First-principles data

CaTi2N3 (010) [Immm, #71], thickness t = 6.2 Å | DFT-PBEsol | surface energy 1.34 J/m2
Pd3Cu (0001) [P6_3/mmc, #194], thickness t = 4.4 Å | BEEF-vdW | surface energy 1.29 J/m2
ScTi4Rh5 [P4/mmm], (101) surface, 11.7 Å film | DFT-HSE06 (remark: doubtful: it includes the strain energy of another functional's geometry) | surface energy 2.07 J/m2
tricalcium dinitride (001) [C2/m, #12], thickness t = 15.1 Å | PBEsol+D3(BJ) (remark: doubtful: it includes the strain energy of another functional's geometry) | surface energy 2.18 J/m2
Sr2Au3Ga6 [P-62m], (10-10) surface, 20.3 Å film | HISS (remark: doubtful: it includes the strain energy of another functional's geometry) | surface energy 0.87 J/m2
BaNiSi (001) [Cmce, #64], thickness t = 3.8 Å | MACE-MPA-0 (machine-learned potential) | surface energy 0.99 J/m2
BeAg2I4 [I-42m], (101) surface, 11.2 Å film | DFT-r2SCAN | surface energy 0.11 J/m2
AuGaSe2 [Pna21], (010) surface, 8.5 Å film | SevenNet-0+D3(BJ) (machine-learned potential) | surface energy 0.31 J/m2
Zr2V3Ru [P63/mmc], (10-10) surface, 4.5 Å film | DFT-r2SCAN | surface energy 2.36 J/m2
CoPdSn2 (10-10) [P-3m1, #164], thickness t = 13.6 Å | DFT-PBEsol | surface energy 1.24 J/m2
Mn3Fe3Ni4 (110) [P4/mmm, #123], thickness t = 6.9 Å | HISS (remark: doubtful: it includes the strain energy of another functional's geometry) | surface energy 0.82 J/m2
BaPtAuBiSb [P21/m], (100) surface, 9.8 Å film | DFT-PBEsol | surface energy 0.63 J/m2
YCrO3 [Pnma], (001) surface, 10.4 Å film | PBEsol+U (remark: not the ground state; doubtful: it includes the strain energy of another functional's geometry) | surface energy 1.83 J/m2
ordered TiIn0.8Ga0.2 (101) [P4/mmm, #123], thickness t = 11.6 Å | SevenNet-0 (machine-learned potential) | surface energy 1.39 J/m2
Pb4CdS5 (010) [Immm, #71], thickness t = 11.7 Å | DFT (LDA) (remark: doubtful: it includes the strain energy of another functional's geometry) | surface energy 0.36 J/m2
Ti6BP2 [P-62m], (10-10) surface, 22.6 Å film | r2SCAN-L (remark: doubtful: it includes the strain energy of another functional's geometry) | surface energy 2.23 J/m2